Computed values

Pd2AuSi4 [R-3m, rhombohedral]; PET-OMAD-S (machine-learned potential) (remark: without LO-TO splitting); highest Γ-point phonon frequency 334 cm^-1